Calculated properties

According to r2SCAN+rVV10, Cs4MnAs2S8 [P-1] has a conduction-band effective mass of 3.60 mₑ. At the r²SCAN level, ZrTi$_2$Ge [Cmcm] shows an optical dielectric constant (real part, 633 nm) of 0.47 and an imaginary part of the dielectric constant at a wavelength of 633 nm of 18. According to r²SCAN, Mg$_2$NiRhSb$_2$ [Ibam] has a Ni 3d projected DOS at the Fermi level (states/eV per Ni atom) of 0.82, a Rh 4d projected DOS at the Fermi level (states/eV per Rh atom) of 1.01, a Sb 5s projected DOS at the Fermi level (states/eV per Sb atom) of 0.023 and a Sb 5p projected DOS at the Fermi level (states/eV per Sb atom) of 0.56. At the r²SCAN level, CaGa2Bi [P4/mmm] shows an ε$_2$^inter(0.5 eV) of 76, an ε$_2$^inter(0.75 eV) of 93, an ε$_2$^inter(1 eV) of 61, an ε$_2$^inter(1.25 eV) of 36, an ε$_2$^inter(1.5 eV) of 27 and an ε$_2$^inter(2 eV) of 21. At the r2SCAN+rVV10 level, Tl$_3$Ca$_2$Cl$_7$ [Cmmm] shows a shortest Ca–Cl distance of 2.59 Å and a shortest Tl–Cl distance of 3.46 Å. At the r2SCAN+rVV10 level, SnTeSe [Pmn21] shows a Sn 5s projected DOS at the Fermi level (states/eV per Sn atom) of 0.038, a Sn 5p projected DOS at the Fermi level (states/eV per Sn atom) of 0.007, a Te 5s projected DOS at the Fermi level (states/eV per Te atom) of 0.002, a Te 5p projected DOS at the Fermi level (states/eV per Te atom) of 0.21 and a Se 4p projected DOS at the Fermi level (states/eV per Se atom) of 0.061. At the r²SCAN level, AcPdPtO6 [P-31c] shows an abs(m$_{spin}$) on Pt (SOC) of 0.13 μB and a net spin moment with SOC of 0.48 μB per formula unit. According to r2SCAN+rVV10, C$_{12}$H$_{12}$Ho$_2$N$_2$O$_{16}$ [P$\bar{1}$] has an electric field gradient (EFG) V$_{zz}$ at nitrogen nuclei of -7.92 ×10²¹ V/m², a quadrupole asymmetry parameter for nitrogen of 0.08, an absolute value of eQV_zz/h at the nitrogen nucleus of 3.92 MHz and a highest zero-field quadrupole resonance frequency of the N nuclei of 3.01 MHz.